First-principles data

HSE run on L12 TiRh₃, +3% uniaxial strain along [001] finished: lowest zone-center optical phonon frequency (negative if imaginary) = 154.6 cm⁻¹
r²SCAN run on Li₄CuNF₂ in Immm finished: formation energy from the elements = -1.58 eV/atom